First-principles data

| compound | space group | system | method | result |
|---|---|---|---|---|
| NiRhIr6 | #123 | 193Ir Mössbauer parameters | DFT-r2SCAN | mean isomer shift δ with respect to metallic iridium 0.28 mm/s |
| Cs2Pb3F8 | #12 | - | DFT-r2SCAN | average Bader volume of Cs 37.7 Å³; average Bader volume of Pb 23.3 Å³; average Bader volume of F 18.4 Å³ |
| Ba5Sn2Sb6 | #55 | - | r²SCAN+rVV10 | average Ba Bader charge 1.31 e; average Sn Bader charge 0.21 e; average Sb Bader charge -1.16 e |
| ordered HgTe0.5Se0.25S0.25 | #121 | - | r²SCAN+rVV10 | average Bader volume of Hg 28.1 Å³; average Bader volume of Te 38.1 Å³; average Bader volume of Se 31.6 Å³; average Bader volume of S 27.1 Å³ |
| LaMgAuGa2 | #44 | - | DFT-r2SCAN | real part of the dielectric function at 633 nm -3.3; Im(ε) at 633 nm 25 |
| SrLaPdPt | #38 | - | DFT-r2SCAN | volume 26.1 Å³ per atom |
| DyPt2Si2 | P4/nmm | - | DFT-r2SCAN | 11 component of the elastic stiffness tensor in Voigt notation 242 GPa; 12 component of the elastic stiffness tensor in Voigt notation 99.0 GPa; 13 component of the elastic stiffness tensor in Voigt notation 152 GPa; 33 component of the elastic stiffness tensor in Voigt notation 248 GPa; 44 component of the elastic stiffness tensor in Voigt notation 67.3 GPa; 66 component of the elastic stiffness tensor in Voigt notation 8.5 GPa |
| Ca2AlGe2 | #127 | - | DFT-r2SCAN | electric field gradient Vzz at Ca 1.03 ×10²¹ V/m²; Ca-site field-gradient asymmetry parameter 0.15; magnitude of CQ(Ca) 1.02 MHz; highest pure quadrupole resonance frequency of calcium 0.218 MHz; electric field gradient Vzz at Al -0.67 ×10²¹ V/m²; Al-site field-gradient asymmetry parameter 0.00 |